Calculated properties

Zr2O(PO4)2 (Cmce), (001) surface, ending in O over P by r²SCAN => calculated E_g,surf 3.77 eV
Ga2AlN3(132) surface (#44), Ga2AlN3 termination above Ga2AlN3 by r²SCAN => average surface energy 2.19 J m⁻², filled surface-state position with respect to the VB maximum 0.24 eV, energy of the lowest unoccupied surface state below the CBM 0.24 eV, mean tensile surface stress τ (in-plane average) -0.7 N/m
barium carbonate (#59), S substitutional on O, site 4e at 0.25 0.55 0.63 by HSE06 => donor level (+/0) above E_v 0.66 eV, donor level (+/0) below E_c 5.81 eV
LiGaSi2O6 clinopyroxene (#15), Ga antisite on the Si site, in the growth that favours it most by r²SCAN with HSE06 band edges (remark: The perfect crystal gains by a distortion that a defect or a carrier set off in another calculation, so it is probably unstable at 0 K, and these numbers are for the undistorted form) => defect formation enthalpy with the Fermi energy at midgap 0.70 eV